Calculated properties

adsorbate-free Mo(110), surface Mo atom (bonded to H and 10 Mo, and to C of the adsorbate; level with the adsorbate-free surface's top heavy atom) beside intact adsorbed butanal, coverage 0.89 × 10¹⁴ cm⁻² / PBEsol ΔSCF on r2SCAN+rVV10 geometries (remark: its lab check passed, but had no case like this) / Mo 3d5/2 core-electron binding energy (CEBE) from EF on a scale anchored to one measured line 227.69 eV / EB(Mo 3d5/2) − EB(substrate Mo 3d5/2) -0.21 eV